Calculated properties

According to HSE, Ba2AsF (R-3m) has a calculated band gap of 1.7 eV.
According to HSE, GdYO2Se (P3m1) has a calculated band gap of 3.2 eV.
According to HSE, MoRuB4 (Pmma) has a calculated band gap of 0.0 eV.
According to GGA-PBEsol, ScMgRhSn (F-43m) has a calculated band gap of 0.3 eV.
At the HSE level, LiMg11HgAu5Al6O24 (P-1) shows a calculated band gap of 2.5 eV.
According to r²SCAN, Zr2O3S (Pcca) has a calculated band gap of 2.2 eV.
At the r²SCAN level, SrAl2C2 (P-3m1) shows a calculated band gap of 0.7 eV.
At the r2SCAN+U level, Cu2MnTi2O8 (C2/m) shows a calculated band gap of 1.9 eV.